Computed values

formula, space group, case, method, result
Li2SiS3, "Cmc21, No. 36", -, PET-OMAD-S (machine-learned potential), V/N 19.2 Å3/atom
PtNiS4, P2/m, "sheet, 2 layers", rev-vdW-DF2, electronic density of states near the Fermi level (within about 0.2 eV) 0.319 states/eV per atom
Au5Cu, "Cmmm, No. 65", -, PET-OMat-S (machine-learned potential), E_f -0.02 eV atom⁻¹
MgHfZrZn, "P4mm, No. 99", -, PET-OMat-S (machine-learned potential), isotropic shear modulus μ (Hill approximation) 38.07 GPa; modulus of elasticity (Hill average) 96.52 GPa; single-crystal elastic constant C11 122.5 GPa; single-crystal elastic constant C12 19.10 GPa; single-crystal elastic constant C13 61.65 GPa; single-crystal elastic constant C33 97.11 GPa